Computed values

crystal & system & method & remark & result \\
\hline
bare monoclinic ZrO2(-111) & C atom (bonded to H and 2 C; one of 5 alike) of intact adsorbed aniline, coverage 0.75 per nm² & PBEsol ΔSCF on r²SCAN+rVV10 geometries & not checked against measurements & C 1s core-level shift (CLS) vs. C bonded to H and 2 C in gas-phase aniline, averaged over 5 such atoms 0.05 eV \\
aminated monoclinic HfO2(001), with 3.8 bridging NH2 and 3.8 bridging OH per nm² & C atom (bonded to 3 H and O) of intact adsorbed MeOH, coverage 0.95 per nm² & r²SCAN ΔSCF on r²SCAN+rVV10 geometries & not checked against measurements; the surface is metastable, as it has a lower form & C 1s XPS chemical shift from C bound to 3 H and one O in gaseous methanol -0.69 eV; initial-state part of the C 1s shift (relative to C bonded to 3 H and O in gaseous MeOH) 0.72 eV; final-state (screening) part of the C 1s shift (relative to C bonded to 3 H and O in gaseous MeOH) -1.41 eV \\
hydroxyl-covered (0001) face of alpha-Al2O3 bearing 15.3 bridged OH groups per square nanometre & C atom (in a molecule with no bond to the surface; bonded to 3 H and C; one of 4 alike) of intact adsorbed Si(OEt)4, coverage 0.73 per nm² & HSE06 ΔSCF on r²SCAN+rVV10 geometries & not checked against measurements & C 1s binding energy shift vs. C bonded to 3 H and C in gas-phase TEOS -0.81 eV \\
fully H-covered 4H-SiC(0001) (one adatom on each surface Si site) & C atom (in C6H18HfN3; bonded to 3 H and N; one of 6 alike) of the adsorbed product of the step Si-H* + Hf(NMe2)4 → Si-Hf(NMe2)3* + HNMe2, coverage 1.02 per nm² & HSE06 ΔSCF on r²SCAN+rVV10 geometries & not checked against measurements; the product may have lower forms & core-level C 1s binding-energy shift relative to C bonded to 3 H and N in gaseous Hf(NMe2)4, a mean over 8 such atoms 0.01 eV \\
clean Cu(111) & C atom (bonded to H and 2 C; one of 2 alike) of intact adsorbed InCp, coverage 1.14 per nm² & r²SCAN ΔSCF on r²SCAN+rVV10 geometries & not checked against measurements & core-level C 1s binding-energy shift (relative to C bonded to H, 2 C and In in gaseous InCp, after adding the adsorbate-free surface's work function) -0.68 eV; initial-state part of the C 1s shift (relative to C bonded to H, 2 C and In in gaseous InCp, after adding the adsorbate-free surface's work function) 1.16 eV; final-state (screening) part of the C 1s shift (relative to C bonded to H, 2 C and In in gaseous InCp, after adding the adsorbate-free surface's work function) -1.84 eV \\